Li2RhF6 [P42/mnm] by r2SCAN => density 3.99 g/cm^3, signed distance to the hull of all other phases (positive above) -61 meV/atom, atomization energy per atom 3.97 eV/atom
Eu3SBr4 [Amm2, orthorhombic] by r2SCAN+rVV10 => density 5.53 g/cm^3, signed distance to the hull of all other phases (positive above) 115 meV/atom, atomization energy per atom 4.28 eV/atom
copper manganese chromium oxide (CuMnCrO4) [Imma, orthorhombic] by r2SCAN => density 5.51 g/cm^3, signed distance to the hull of all other phases (positive above) -1 meV/atom, atomization energy per atom 5.01 eV/atom
lanthanum manganese rhodium oxide (La2MnRhO6) [P2_1/c, monoclinic] by r2SCAN+U => density 7.15 g/cm^3
thallium lutetium oxide (TlLuO2) [R-3m, rhombohedral] by r2SCAN => density 10.53 g/cm^3, signed distance to the hull of all other phases (positive above) 101 meV/atom
silver scandium selenide (AgScSe2) [R-3m, rhombohedral] by r2SCAN+rVV10 => density 5.95 g/cm^3, signed distance to the hull of all other phases (positive above) 38 meV/atom, atomization energy per atom 4.44 eV/atom [measured: AgScSe2 (orthorhombic, AgErSe2 type, P212121): density = 5.33 g/cm³ (X-ray density)]
barium iodide (BaI2) [P4_2/mnm, tetragonal] by PBE => density 3.76 g/cm^3, signed distance to the hull of all other phases (positive above) 34 meV/atom, atomization energy per atom 3.30 eV/atom [measured: BaI2 (C23, Pnma): density = 5.15 g/cm³; BaI2 (Pnma): cohesive energy = 237 kcal/mol]
MgPt2O4 [I41] by r2SCAN => density 9.98 g/cm^3, signed distance to the hull of all other phases (positive above) 75 meV/atom, atomization energy per atom 4.73 eV/atom
strontium gallium germanide (SrGaGe) [P6_3/mmc, hexagonal] by r2SCAN => density 5.14 g/cm^3, signed distance to the hull of all other phases (positive above) 26 meV/atom, atomization energy per atom 3.45 eV/atom, density of states at the Fermi level 0.34 per eV per atom
LiMnO(PO4) [C2/c, monoclinic] by r2SCAN => density 3.62 g/cm^3, atomization energy per atom 5.07 eV/atom
Na5Cu4O9 [C2/m] by r2SCAN => density 4.11 g/cm^3, signed distance to the hull of all other phases (positive above) 41 meV/atom, atomization energy per atom 3.71 eV/atom
CsCdAuS2 [Cccm] by r2SCAN+rVV10 => density 6.07 g/cm^3, signed distance to the hull of all other phases (positive above) -25 meV/atom, atomization energy per atom 3.29 eV/atom
BaCuSn intermetallic [P4/nmm, tetragonal] by PBE => density 6.02 g/cm^3, signed distance to the hull of all other phases (positive above) 91 meV/atom, atomization energy per atom 3.25 eV/atom, density of states at the Fermi level 0.66 per eV per atom
rubidium sodium platinum arsenide (RbNaPtAs2) [Cmcm, orthorhombic] by r2SCAN => density 4.74 g/cm^3, signed distance to the hull of all other phases (positive above) 67 meV/atom, atomization energy per atom 3.20 eV/atom
gadolinium nickel phosphide (GdNiP) [I4_1md, tetragonal] by r2SCAN => density 7.95 g/cm^3, signed distance to the hull of all other phases (positive above) 11 meV/atom, atomization energy per atom 5.30 eV/atom, density of states at the Fermi level 0.44 per eV per atom
nickel aluminum fluoride (NiAlF6) [P4/mmm, tetragonal] by r2SCAN+U => density 3.39 g/cm^3, signed distance to the hull of all other phases (positive above) 76 meV/atom, density of states at the Fermi level 0.10 per eV per atom